Computed values

We ran r2SCAN meta-GGA on positive (interstitial-type) Frank partial with an Na interstitial in Si (silicon) (space group Fd3̄m) (Burgers vector 1/3⟨111⟩, line along ⟨110⟩, fault plane (111), core structure: 5/7 ring, with every atom fourfold, one defect per 15.4 Å of line) and found that its distance between Na and its closest neighboring atom at the core, charge +1 is 2.62 Å, its q_Löwdin(Na) at the dislocation core, defect charge q = +1 is 0.76 e, its lowest-energy site to core center distance (q = +1) is 2.5 Å and its excess Voronoi cell volume in the defect-free core at its preferred segregation site (charge state +1) is 1.1 %.